Crystal; Space group; Case; Method; Result
delafossite PtCoO2; -; applied [1-100]–[11-20] shear of +4.5%; BEEF-vdW; "DOS within ~0.2 eV of E_F 0.224 states/eV per atom; ⟨v_F⟩ 4.770 10⁵ m/s; strain energy per atom 5.902 meV atom⁻¹; shear stress τ 3.988 GPa"
NiAs-type ScTe; P63/mmc; +2% uniaxial strain along [1-100], other dimensions held; LAK; DOS within ~0.2 eV of E_F 0.788 states/eV per atom